DFT results

I⁺ elimination from SiH2I⁺ in vacuum to yield SiH2 by ωB97M-V//ωB97X-D3(BJ) (remark: not checked against measurements) → dissociation energy (T = 0 K) 4.85 eV
reaction Ni(acac)2(g) + 2 SiH3CH3(g) → NiSi2(s) + 2 CH3C(O)CHCCH2(g) + 2 HCHO(g) + 5 H2(g), acac: acetylacetonate by rev-vdW-DF2 (remark: this method missed its lab check, putting depositions too far uphill) → ΔE_rxn (electronic) 6.15 eV, Gibbs reaction energy at 200 °C, all gases at 1 bar each 1.29 eV, Gibbs reaction energy at 300 °C, all gases at 1 bar each 0.45 eV, Gibbs reaction energy at 400 °C, all gases at 1 bar each -0.39 eV
Si(001)-(2×1):H surface, apart from the reacting sites, reaction SiH2Cl2(g) → SiHCl2* + H* (dissociative adsorption) at the two atoms of one dimer (bare Si and bare Si), surface cell area 2.36 nm² by rev-vdW-DF2//r2SCAN+rVV10 (remark: r2SCAN+rVV10 missed its lab check on barriers) → activation energy from the adsorbed state 0.17 eV, transition-state energy relative to the separated reactants -0.16 eV, activation energy for the back reaction 2.11 eV, overall energy barrier (largest rise from any state to a later one) 0.17 eV
N on O's site in amorphous In-Ga-Zn oxide (In:Ga:Zn = 5:1:6), at an O site originally bonded to In at 2.14 Å, In at 2.20 Å, In at 2.21 Å by HISS (remark: a learned potential made the glass; not checked against measurements, and a related check on crystals missed; one site in one model) → (1−/1+) thermodynamic transition level below the conduction band edge 0.54 eV, (1−/1+) thermodynamic transition level above the valence band edge 2.53 eV
Ni_3/O-TiN(111) (full O layer on the next N sites), without surface reaction by r2SCAN+rVV10 (remark: this method missed its lab check; an idealized termination) → energy of the heaped or upright form less the flat-lying form 0.73 eV
unsupported (011) nanosheet comprising 8 cationic layers of orthorhombic Pca21-ZrO2, polar axis [001], HF-covered surfaces (1 HF/38 Å² each) by r2SCAN+rVV10 (remark: not checked against measurements; includes the effect of the field from its faces' net charge; it may have no barrier to the lower form; rough, as the bare film leaves this phase; only metastable) → binding energy per adsorbed HF relative to the pristine film (negative for favorable binding) -1.686 eV
clean (001) surface of C54-TiSi2, reaction HfCl4 → HfCl3* + Cl* at a full inhibitor layer of 3-hexyne (bound by hexyne → C6H9* + H*; 2.6 per nm²), less one molecule per cell,, 1.57 nm² surface unit cell by r2SCAN+rVV10 (remark: not checked against measurements; from a constrained structure, not a true saddle; the slab has a lower form) → transition-state energy relative to the separated reactants -2.33 eV, activation barrier from the adsorbed state 0.96 eV, increase in TS energy caused by the inhibitor, relative to the uninhibited surface, each at its best site 1.06 eV
dissociation of adsorbed CH2CHCHCH2O into adsorbed CH2CHCCH2O and H on Ru(10-15) by r2SCAN+rVV10//rev-vdW-DF2 (remark: not checked against measurements) → energy change of the surface reaction, each species adsorbed on its own -0.17 eV